Calculated properties

PBEsol on r²SCAN geometries predicts that an extra Na atom in amorphous Ti38B25N37 (relaxed from the largest voids, mean over sites) (remark: the same calculation in r2SCAN missed its lab check; a learned potential made the glass; other atoms move most in some hops; single hops understate the barrier to diffusion) has a lowest barrier for a single hop of 1.97 eV and a saddle-point solution energy of the lowest-barrier hop vs. bulk Na of 2.48 eV. DFT (r2SCAN) predicts that a free-standing (001) nanofilm (thickness 1.14 nm) of tantalum monophosphide [I4$_1$md, no. 109] (thickness: 8 atomic layers, termination: asymmetric (Ta on top), top-side adsorbate: ordered O at 9 atoms/nm², temperature: 300 K, transport axis: in-plane <100> with the higher conductance) (remark: not checked against measurements) has a ballistic conductance per unit width of 4.38 G₀/nm, a ballistic Landauer conductance per cross-sectional area G/A of 0.298 ×10¹⁵ S/m², a ratio of ballistic conductance per cross-sectional area to that of the bulk of 5.83 and a CRTA conductivity divided by the bulk value at identical τ of 5.64. PBEsol on HSE06 geometries predicts that the point defect Au$_\text{Si}$ in 3C-carborundum (3C polytype, charge -1, spin 1, about C3v symmetry, nucleus: Si with 4 C at 1.85 to 1.90 Å, 3.09 Å from the atom with the most spin, mean of 6 alike) (remark: the ground state is unsure; the isotropic part lacks core polarization) has a ²⁹Si isotropic hf coupling (A$_{xx}$ + A$_{yy}$ + A$_{zz}$)/3 of 3.05 MHz and a ²⁹Si anisotropic HFCC A$_{aniso}$ (A∥ = A$_{iso}$ + 2A_aniso) of -0.29 MHz. rev-vdW-DF2 gives an ordered monolayer of the amine C12H27N (R-NH2 → RNH2*, R = dodecyl) on clean Re(0001) (molecular coverage 5.08 nm⁻², 1 per periodic cell) (remark: this kind of calculation missed its lab check) a d$_{SAM}$ (top uncoated-surface atom to top adsorbate atom, excl. H) of 15.7 Å. DFT (r2SCAN) predicts that an O atom (bonded to 3 Ga; 1.75 Å from the defect) at an O vacancy holding two H (charge +2; as one H on metal and a hydroxyl; the missing O was bonded to 3 Ga; nearest metals Ga at 1.9 Å, Ga at 2.2 Å, Ga at 2.3 Å, In at 3.5 Å and Ga at 3.7 Å) in amorphous In-Ga oxide (In:Ga = 1:5) (remark: such values missed their lab check; a learned potential made the glass) has a ¹⁷O quadrupole coupling constant (C_Q) of 5.59 MHz and an electric-field-gradient (EFG) asymmetry η of 0.21. r²SCAN molecular dynamics gives the recoil ejection of Br from the surface of initially bare amorphous InGaZnO$_4$ surface modified by 3.4 added HBr per nm² (1.16 nm² slab at 0 K, outermost Br with 1 bond to substrate In, launched at 4.614 eV along the outward normal, single run) (remark: the fragment may still share charge with the slab where its flight was stopped; a learned potential made the glass) a maximum attractive force on the departing Br atom of 1.63 eV/Å, an outward z-displacement of Br at max. force of 0.81 Å, an off-normal flight angle at the point of Br escape of 26 degrees, a kinetic energy of the outgoing bromine atom transverse to the surface normal as it comes free of 0.23 eV, a kinetic energy of the substrate when Br clears the surface of 0.23 eV and a maximum displacement magnitude among slab atoms when the Br recoil has just cleared the surface of 0.80 Å. DFT (PBEsol) predicts that the band of the bend of OH bonded to two Hf (the 3rd highest in wavenumber of 4 such; 4 modes per cell) at the reacting site after the step O-H* + HfCl4 → O-HfCl3* + HCl on hydroxylated monoclinic HfO$_2$(001) (bridging OH density 7.6 nm⁻²) (1.1 nm² supercell) (remark: not checked against measurements; the product may have lower forms) has an infrared intensity I$_⊥$ (per cell, field perpendicular to the surface plane) of 20 km/mol. DFT-LDA predicts that 1L In$_2$S$_2$Se (α-In$_2$Se$_3$ prototype, bottom→top S-In-S-In-Se) (polar form: fourfold metal down, structure: reversed, fourfold metal up, lattice of the polar form) (remark: not checked against measurements) has a VB edge position relative to E$_{vac}$ on the upper side of -5.571 eV and a conduction band edge E$_c$ relative to the vacuum level on the upper side of -4.180 eV. r²SCAN+rVV10 predicts that polar orthorhombic (Pca21) Hf0.5Zr0.5O2 with Gd on 12.5% of the cation sites and compensating vacancies on 3.12% of the O sites ((111) film at +2% biaxial strain, one quasi-random Hf14Zr14Gd4O62 cell, uniform polarization reversal with oxygen crossing the cation planes, through Pbcm) (remark: not checked against measurements; the polar phase is strongly distorted) has a barrier height for polarization switching of 180.8 meV per formula unit, a reaction energy of polarization switching, E$_{final}$ − E$_{initial}$, without dopant rearrangement of 23.1 meV per formula unit, a half the switched polarization along c of 73.8 μC cm⁻² and a spontaneous polarization along the film normal of 41.7 μC cm⁻². DFT (r2SCAN) gives the point defect Ni$_\text{Mg}$ in magnesium monoxide [Fm$\bar{3}$m, no. 225] (spin state with total moment 0 μB for defect charge +2 and 1 μB for defect charge +1) (remark: such energies were too low in their lab check) a vertical PL energy, conduction band electron captured by the defect at q = +2 of 4.09 eV and a vertical photoionization energy for hole emission from charge state +2 of 1.60 eV. r²SCAN+rVV10 gives an MFM capacitor at V = 0 (film: Pca21 Hf$_{0.5}$Zr$_{0.5}$O$_2$ (001), both electrodes: RuO$_2$ (100) with O termination) (10 cation planes thick, ordered alloy, rutile RuO2 strained to fit the film, abrupt single-domain model, polarization counted from cubic fluorite, planes counted from the interface that the polarization points away from) (remark: not checked against measurements) an out-of-plane polar cation–anion displacement in cation layer 2 of 0.19 Å, an out-of-plane polar cation–anion displacement in cation layer 3 of 0.22 Å, an out-of-plane polar cation–anion displacement in cation layer 4 of 0.23 Å, an out-of-plane polar cation–anion displacement in cation layer 5 of 0.23 Å, an out-of-plane polar cation–anion displacement in cation layer 6 of 0.23 Å and an out-of-plane polar cation–anion displacement in cation layer 7 of 0.23 Å. ωB97M-V//r²SCAN+rVV10 predicts that the reaction Zr* + 4 F* + en(g) → Zr vacancy + ZrF4(en)(g) (en = ethylenediamine) at a top Zr atom (originally bonded to 6 F) on β-ZrF$_4$(100) surface (surface unit cell of 1.54 nm²) (remark: not checked against measurements) has an energy change of the overall reaction per etched atom of 1.59 eV.